Q: What does BLYP give for a (001)-oriented surface of Cu2 V3 in I4/mmm (6.9 Å film)?
A: The computed E_gap is 0.0 eV.